Calculated properties

Compound, Space group, System, Functional, Remark, Result
reaction NiCp(NO)* → Ni(Cp)* + NO* on Ni/Si-terminated NiSi(010) (axes b < a < c), -, -, harmonic transition-state theory on RPBE//rev-vdW-DF2, -, "log10 of the forward rate constant in s⁻¹ (200 °C) 9.8; log10 of the forward rate constant in s⁻¹ (300 °C) 10.4; log10 of the forward rate constant in s⁻¹ (400 °C) 10.7; log10 of the backward rate constant in s⁻¹ (300 °C, per site at unit coverages) 7.7; log10 of the reaction probability per collision from the gas (300 °C) 0.0"
amorphous HfO2 with 6.7 OH/nm², -, "tetrakis(dimethylamido)zirconium adsorbed, 10 Pa gas pressure, 1.19 nm² cell", transition-state theory on r2SCAN+rVV10, not checked against measurements; one patch of a glass that a learned potential made, "log10 of the equilibrium fractional coverage by the intact molecule, ignoring reactions (250 °C) -6.6"
amorphous Al2O3 with 7.2 OH per nm², -, "MoCl5 adsorbed on a full inhibitor layer of pyrrole (bound by pyrrole + OH* → C4H4N* + H2O; 2.7 per nm²), less one molecule per cell,, 1.11 nm² cell", rev-vdW-DF2//r2SCAN+rVV10, not checked against measurements; one patch of a glass that a learned potential made; the slab has a lower form, molecular adsorption energy (negative if bound) -1.47 eV
lone molybdenum adatom at a close-packed Mo(110) step, -, -, transition-state theory on PBEsol with r2SCAN+rVV10's prefactor, the same calculation in r2SCAN+rVV10 missed its lab check on barriers, rate per path of hopping on the terrace (25 °C) 26 s⁻¹; rate per path of hopping on the terrace (100 °C) 4000 s⁻¹; rate per path of hopping on the terrace (250 °C) 1.2e+06 s⁻¹; rate per path of hopping on the terrace (400 °C) 3e+07 s⁻¹
β-MoSi2, -, "As dopant on a Si site, atoms exchanged with reservoirs of the pure elements", r2SCAN with HSE06 band edges, an unsure finite-size correction; not checked against measurements, formation energy with Fermi level in mid gap 1.63 eV; most stable charge with Fermi level in mid gap 1 e
adsorbate-free Ru (0001) facet, -, "surface Ru atom (bonded to 9 Ru, and to N of the adsorbate; 0.1 Å above the adsorbate-free surface's top heavy atom; one of 4 alike) beside reacted Sn(NMe2)4 (split into C6H18N3Sn (on Ru) and C2H6N (on Ru)), surface coverage 0.99 nm⁻²", r2SCAN+rVV10, other products may be lower, shortest bond length Ru-Ru 2.60 Å; longest bond length Ru-Ru 2.87 Å; bond length Ru-N (to the adsorbate) 2.24 Å
atomic F adsorbed on α-cristobalite SiO2(101) with 4.9 OCH3 per nm², -, coverage of 0.61 nm⁻², rev-vdW-DF2//r2SCAN+rVV10, "not checked against measurements; distant slab atoms move, so it may depend on the cell's size; at best metastable, as a reacted form is lower in r2SCAN+rVV10", adsorption energy (negative if bound) -1.65 eV; adsorption energy (against half a free F2 molecule) -0.47 eV
perovskite phase of SrTiO3, -, "(001) film at +2% biaxial strain, space group Ima2", r2SCAN+rVV10, not checked against measurements, share of O in the valence band edge 0.98; share of Ti in the conduction band edge 0.92; share of O in the conduction band edge 0.05
gas-phase reaction GeF4(SMe2) → GeF4 + Me2S, -, -, a collision-limit estimate on CCSD(T)//PBE0-D3(BJ), not checked against measurements; at the collision or kT/h limit, log10 of an upper bound on the high-pressure rate constant in s⁻¹ (200 °C) 13.0; log10 of an upper bound on the high-pressure rate constant in s⁻¹ (300 °C) 13.1
"pyridine adsorbed on Si(100)-(2×1), with one OH and one H on each dimer, and every OH on the same side of the row", -, "adsorbed as the whole molecule, 0.85 per square nanometre", HSE06-D3//r2SCAN+rVV10, not checked against measurements, adsorption energy (negative if bound) -0.77 eV
amorphous InGaO_x (In/Ga = 1/2), -, "O atom (bonded to 1 In and 2 Ga; 2.44 Å from the defect) at an O vacancy holding one H (charge -1; as H on metal; the missing O was bonded to 1 In and 3 Ga; nearest metals In at 2.0 Å, Ga at 2.1 Å, Ga at 2.2 Å, Ga at 2.4 Å and Ga at 3.2 Å)", r2SCAN meta-GGA, "not checked against measurements; a learned potential made the glass; metals trap two of the electrons, and in HSE06 such forms are almost never as stable as charge +1; without the cell's charged background, about 0.2 eV higher per unit of positive charge; with the core hole its sign may differ", initial-state O 1s binding-energy shift (relative to its element's mean in the defect-free film) 0.71 eV; initial-state O 1s binding-energy shift (relative to the same atom without the defect) 0.30 eV
bare (111) face of platinum, -, "tricarbonyl(trimethylenemethane)ruthenium adsorbed on a full inhibitor layer of aniline (bound by aniline → aniline*; 1.8 per nm²), less one molecule per cell,, 10 Pa gas pressure, 1.67 nm² cell", transition-state theory on optB88-vdW//r2SCAN+rVV10, not checked against measurements; with estimated vibrations, "log10 of the equilibrium fractional coverage by the intact molecule, ignoring reactions (250 °C) 0.0"
gas-phase dissociative ionization e⁻ + BH(NMe3) → B(NMe3) + H⁺ + 2 e⁻, -, -, B2GP-PLYP-D3(BJ)//ωB97X-D3(BJ), not checked against measurements; a ground state's spin is unsure, thermochemical threshold energy at 0 K 17.14 eV
O-site Cl dopant in amorphous InGaZnO (In/Ga/Zn = 1/4/1), -, "charge -1, as a chloride ion, with two electrons trapped near it, with Cl bonded to Ga at 2.32 Å, In at 2.64 Å", r2SCAN meta-GGA, a learned potential made the glass, "highest harmonic wavenumber of the defect's atoms, with the host held 274 cm-1; Bader charge of that Cl -0.67 e"
Si dangling bond (two Si and one O back bonds) near the interface of HfO2 on Si(001) with a SiO2 interlayer, -, "0.5 Å into the Si from interface 4, the lower (001) face of Si against SiO2, total charge 0, reaction: Si-H + H2O → Si-OH + H2", RPBE, one path at one site in one model; the products have a lower arrangement; not checked against measurements, reaction energy (final less initial state) 0.93 eV
cubic C, Fd-3m, "under (111)[1-10] shear, all other stress components relaxed", RPBE, -, true shear stress (at 1.4% shear strain) 6.76 GPa; true shear stress (at 3.5% shear strain) 16.8 GPa; true shear stress (at 7% shear strain) 33.3 GPa; true shear stress (at 10.5% shear strain) 48.8 GPa; true shear stress (at 14% shear strain) 63.3 GPa; true shear stress (at 17.5% shear strain) 76.2 GPa
"surface reaction RhF2_ads → RhF_ads + F_ads on RhAl(110), Al/Rh termination", -, -, harmonic transition-state theory on RPBE//rev-vdW-DF2, further bonds break past the saddle, "log10 of the forward rate constant in s⁻¹ (200 °C) 9.1; log10 of the forward rate constant in s⁻¹ (300 °C) 9.8; log10 of the forward rate constant in s⁻¹ (400 °C) 10.4; log10 of the backward rate constant in s⁻¹ (300 °C, per site at unit coverages) 8.1"
low-density amorphous InGaZnO4 (5.53 g/cm³), -, "O atom (bonded to 1 In and 2 Ga at 1.87 to 2.11 Å), quenched sample no. 7, free of defects", r2SCAN meta-GGA, such values missed their lab check; a learned potential made the glass, quadrupole coupling C_Q of ¹⁷O 5.99 MHz; field-gradient asymmetry η 0.32
dissociation of adsorbed CH3Br into CH3* and Br* on Al-terminated Al3Ti(110), -, -, rev-vdW-DF2, -, C-Br distance in the transition state (breaking bond) 2.44 Å; magnitude of the transition state's imaginary frequency (rigid slab) 337 cm-1; net Bader charge on the adsorbate in the transition state -0.47 e; zero-point correction to the forward barrier -0.07 eV
amorphous InZnO_x (In/Zn = 1/3), -, "O atom (bonded to 2 In and 2 Zn; 2.85 Å from the defect) at an O vacancy (charge +2; the missing O was bonded to 1 In and 3 Zn; nearest metals In at 2.1 Å, Zn at 2.3 Å, Zn at 2.7 Å, Zn at 3.1 Å and Zn at 3.2 Å)", r2SCAN meta-GGA, such values missed their lab check; a learned potential made the glass, quadrupole coupling C_Q of ¹⁷O -3.23 MHz; field-gradient asymmetry η 0.37
Fe2P-type Pd2Ge, -, after r2SCAN structural relaxation, LAK, -, mean Fermi velocity 8.51 ×10⁵ m/s
NiCp2 adsorbed on bare Ir(111), -, "adsorbed as the whole molecule, 0.98 per square nanometre", r2SCAN+rVV10, "partly dissociated, with a bond stretched by over 18%", shortest bond from adsorbate Ni to surface Ir 2.46 Å; shortest bond from adsorbate C to surface Ir 2.17 Å; largest change in Ni-C bond length on adsorption 1.867 Å; largest change in C-C bond length on adsorption 0.053 Å; largest change in C-H bond length on adsorption 0.043 Å
a-WO3 surface (4.1 OH nm⁻²) representing the native oxide of tungsten, -, "reaction O-H* + MoO2Cl2 → O-MoO2Cl* + HCl at a full inhibitor layer of acetic acid (bound by AcOH + OH* → C2H3O2* + H2O; 3.4 per nm²), cell footprint 1.46 nm²", HSE06-D3(BJ)//r2SCAN+rVV10, not checked against measurements; one patch of a glass that a learned potential made, reaction energy (from the separated reactants to the adsorbed products) 0.06 eV; reaction energy (from the separated reactants to the separated products) 0.50 eV
"antipolar orthorhombic (Pbca) HfO2 doped with 6.25 cat.% Cd, charge-compensated by oxygen vacancies on 3.12% of the O sites", -, "zero stress, one Hf30Cd2O62 special quasirandom structure (SQS)", DFT (PBEsol), not checked against measurements, energy relative to the polar Pca21 phase -19.3 meV per formula unit
H diffusion toward the bulk at the Rh(111) surface, -, "the most weakly bound atom of an adsorbed layer of 10.6 H atoms/nm² (6 per cell), with the others left on the surface, from its most stable site on the surface to that up to 2.15 Å deep, no tunneling", RPBE + harmonic transition-state theory on rescaled rev-vdW-DF2 geometries and vibrations, not checked against measurements, log10 of the rate constant in s⁻¹ (200 °C) 4.8; log10 of the rate constant in s⁻¹ (300 °C) 6.3; log10 of the rate constant in s⁻¹ (400 °C) 7.3
HfZrO4, Pc, "C on O's site next to a vacancy of O, polar orthorhombic phase, Hf and Zr in alternate (001) planes, charge -2, on the O site with 2 Hf at 2.13 to 2.25 Å and 2 Zr at 2.13 to 2.26 Å and the O site with 2 Hf at 2.12 to 2.24 Å and 2 Zr at 2.15 to 2.26 Å, atom: Zr with 1 C at 2.10 Å and 5 O at 2.12 to 2.27 Å, 2.1 Å from the defect", PBEsol ΔSCF on r2SCAN geometries, "such values missed their lab check, which had only other elements", core-level Zr 3d binding-energy shift (relative to the perfect crystal) -2.00 eV
cubic ZrN (zirconium nitride), Fm-3m, [100] tensile deformation with full transverse and shear relaxation, r2SCAN meta-GGA, -, "transverse strain (perpendicular to the load and to [010], at 1% tensile strain) -0.2 %; transverse strain (perpendicular to the load and to [010], at 2.5% tensile strain) -0.4 %; transverse strain (perpendicular to the load and to [010], at 5% tensile strain) -0.8 %; transverse strain (perpendicular to the load and to [010], at 7.5% tensile strain) -1.1 %"
the aqueous reaction SiH(NH2)2(NHSiH3) + H2O → SiH3(NH2) + SiH(OH)(NH2)2, -, "undissociated molecules at 1 mol/L in pure water, no explicit solvent", PBE0-D3(BJ)/SMD//B3LYP-D4, checked against only a few measurements, Gibbs energy of reaction at 25 °C -37.3 kJ/mol
gaseous SiCpH2⁻, -, "rearranged, anion of: (cyclopentadienyl)dihydridosilicon", ωB97M-V//ωB97X-D3(BJ), -, ground-state spin multiplicity 1
amorphous phase of In-Ga-Zn-O with 1:3:2 cation stoichiometry, -, "O atom (bonded to 2 Ga and 1 Zn at 1.81 to 1.91 Å), quenched sample no. 1, free of defects", LAK on r2SCAN geometries, such values missed their lab check; a learned potential made the glass, quadrupole coupling C_Q of ¹⁷O 4.66 MHz
the reaction AlH2(N(CH3)2)* → AlH2* + N(CH3)2* on W(110), -, -, harmonic transition-state theory on r2SCAN+rVV10//rev-vdW-DF2, the same calculation in rev-vdW-DF2 missed its lab check on barriers, "log10 of the forward rate constant in s⁻¹ (200 °C) 7.7; log10 of the forward rate constant in s⁻¹ (300 °C) 8.7; log10 of the forward rate constant in s⁻¹ (400 °C) 9.5; log10 of the backward rate constant in s⁻¹ (300 °C, per site at unit coverages) 7.6; log10 of the reaction probability per collision from the gas (300 °C) 0.0"
electron-impact fragmentation of B(SiCl3)Cl2 gas into the cation B(SiCl3)Cl⁺ and the atomic anion Cl⁻, -, -, CCSD(T)//ωB97X-D3(BJ), not checked against measurements, thermochemical threshold energy at 0 K 8.75 eV